According to rev-vdW-DF2, HCHO adsorbed on Ru(0001) has a shortest C–Ru bond length between adsorbate and surface of 2.13 Å, a shortest O–Ru bond length between adsorbate and surface of 2.13 Å, a C–H bond distance in the adsorbate of 1.10 Å and a C–O bond distance in the adsorbate of 1.41 Å.

According to transition-state theory on optB88-vdW//r2SCAN+rVV10, the reaction MoCl5 → MoCl4* + Cl* at a full inhibitor layer of pyrrole (bound by pyrrole → C4H4N* + ½ H2; 4.6 per nm²), less one molecule per cell, on Mo (110), bare (1.54 nm² surface unit cell, gas-phase pressure of 10 Pa) (remark: not checked against measurements; the inhibitors move aside, over an unknown barrier; with estimated vibrations) has a log10(r$_{fwd}$ / s⁻¹) per site at 400 °C, reverse reaction neglected of 4.1.

At the LAK + Boltzmann transport with a constant relaxation time level, MoZrGe (Pnma) (r2SCAN-optimized geometry with lattice parameters b < a < c) (remark: the same calculation in r2SCAN missed its lab check on Hall coefficients for a constant mean free path; a component's sign depends on the scattering that is assumed) shows a normal Hall coefficient at 295 K (low field along a, negative for n-type conduction) of 0.084 ×10⁻¹⁰ m³/C, a normal Hall coefficient at 295 K (low field along b, negative for n-type conduction) of -7.07 ×10⁻¹⁰ m³/C, a low-field ordinary Hall coeff. (295 K, B ∥ c, n-type negative) of 1.76 ×10⁻¹⁰ m³/C and an ordinary ⟨R$_{H}$⟩ (295 K, B → 0, orientation average) of -1.74 ×10⁻¹⁰ m³/C.

At the transition-state theory on rev-vdW-DF2//r2SCAN+rVV10 level, the reaction Ru(chd)(CO)3 → Ru(chd)(CO)2* + CO (Ru(chd)(CO)3 = tricarbonyl(1,3-cyclohexadiene)ruthenium) on Si(100)-(2×1):H with one H per dimer atom (1.18 nm² surface unit cell, gas-phase pressure of 10 Pa) (remark: this method missed its lab check on sticking probabilities) shows a k$_{B}$ T² d ln k/dT for the reaction from the adsorbed state at 250 °C of 1.45 eV, a log10 of the forward rate constant from the adsorbed state (s⁻¹) at 250 °C of -0.3, a log10(k_−1/s⁻¹) for the reverse step at 250 °C of 5.4 and a base-10 logarithm of the reactive sticking coefficient, 250 °C of -14.5.